{"formula": "Cs2PdF4", "sg": "P4/mmm", "xc": "HSE06 hybrid DFT", "computed electronic band gap [eV]": 4.08}
{"formula": "KVCl6", "sg": "#15", "xc": "r²SCAN+rVV10", "remark": "without LO-TO splitting", "ω_max(Γ) [cm⁻¹]": 387}